crystal	system	theory	remark	quadrupole coupling C_Q of ¹¹⁵In [MHz]
a-InGaZnO4 (low density, 5.53 g/cc)	In atom (bonded to 5 O; 3.37 Å from the defect) at interstitial H (charge +1; as a hydroxyl; nearest metals Zn at 2.4 Å, In at 2.6 Å, In at 2.7 Å, Ga at 2.9 Å and In at 3.4 Å)	LAK on r2SCAN geometries	such values missed their lab check, which had only other elements; a learned potential made the glass; includes a lasting rearrangement of the glass	171